First-principles data

At the r2SCAN level, TiNi<sub>6</sub>Zn in P-6m2 shows a volume of 11.2 Å³ per atom.